{"formula": "rhombohedral SnPS3", "sg": "R-3, no. 148", "case": "two-dimensional crystal, 2-layer-thick film", "xc": "rev-vdW-DF2", "ionization potential [eV]": 5.90}
{"formula": "SnZrS4", "case": "two-dimensional crystal", "xc": "RPBE", "ionization potential [eV]": 6.55}
{"formula": "rhombohedral SnSb2Te4", "sg": "R-3m, no. 166", "case": "two-dimensional crystal, layer number N = 1", "xc": "rev-vdW-DF2", "ionization potential [eV]": 5.07}
{"formula": "monoclinic ordered Zr0.5Ti0.5O2(010) surface", "sg": "Pc, no. 7", "case": "9.9 Å thick film", "xc": "GGA-PBE", "ionization potential [eV]": 7.56}
{"formula": "HfS2", "case": "sheet", "xc": "GGA-PBE", "ionization potential [eV]": 6.61}
{"formula": "h-gallium monotelluride", "case": "two-dimensional crystal, 3-layer-thick film", "observed": "GaTe (C2/m): ionisation energy 4.95 eV", "xc": "DFT-LDA", "ionization potential [eV]": 4.84}
{"formula": "triclinic GaIn2Se3", "sg": "P1, no. 1", "case": "two-dimensional crystal, layer number N = 1", "xc": "HSE06@PBE", "ionization potential [eV]": 6.34}
{"formula": "BiSbSe3", "sg": "Cm", "case": "sheet, 2 layers", "xc": "optB88-vdW", "remark": "doubtful", "ionization potential [eV]": 5.78}
{"formula": "SnSiO4", "sg": "P-421m", "case": "(100) surface, 4.4 Å film", "xc": "HSE06@PBE", "ionization potential [eV]": 9.30}
{"formula": "monoclinic ordered MgS0.5Te0.5(010) surface", "sg": "Cm, no. 8", "case": "4.3 Å thick film", "xc": "GGA-PBE", "ionization potential [eV]": 6.02}
{"formula": "Al2O3 (aluminum(III) oxide)", "case": "(0001) thin film, film thickness ~13 Å", "xc": "GGA-PBEsol", "ionization potential [eV]": 6.60}
{"formula": "BN", "sg": "F-43m", "case": "(110) surface, 9.0 Å film", "xc": "DFT-LDA", "ionization potential [eV]": 6.88}